| compound | symmetry | system | theory | remark | result |
|---|---|---|---|---|---|
| InGaZnO4 in a low-density amorphous state at 5.24 g/cm³ | - | O atom (bonded to 1 Ga and 2 Zn; 2.90 Å from the defect) at an O vacancy holding two H (charge +2; as one H on metal and a hydroxyl; the missing O was bonded to 2 Ga and 1 Zn; nearest metals Ga at 1.7 Å, Ga at 1.9 Å, In at 4.0 Å, Ga at 4.0 Å and Zn at 4.2 Å) | DFT (r2SCAN) | such values missed their lab check; a learned potential made the glass | quadrupole coupling C_Q of ¹⁷O -4.97 MHz; field-gradient asymmetry η 0.76 |
| amorphous SiO2 with 4.1×10¹⁴ OH/cm² | - | reaction O-H* + Hf(OtBu)4 → O-Hf(OtBu)3* + tBuOH (Hf(OtBu)4 = tetrakis(tert-butoxo)hafnium) at a full inhibitor layer of acetic acid (bound by AcOH + OH* → C2H3O2* + H2O; 3.4 per nm²), 1.45 nm² cell | ωB97M-V//r2SCAN+rVV10 | not checked against measurements; one patch of a glass that a learned potential made; the separated products may be too high; the slab has a lower form | reaction energy (from the separated reactants to the separated products) -0.84 eV |
| monoclinic HfO2 | P21/c | Co interstitial, charge +1, spin 1, about Ci symmetry, nucleus: O with 4 Hf at 2.17 to 2.27 Å, 2.61 Å from the atom with the most spin, mean of 2 alike | PBEsol on HSE06 geometries | - | isotropic ¹⁷O hyperfine coupling a -7.56 MHz; axial ¹⁷O hyperfine coupling b (A∥ = a + 2b) -2.41 MHz; quadrupole coupling eQVzz/h of ¹⁷O 1.17 MHz; net spin on the atom (in its Voronoi cell) 0.025 electrons |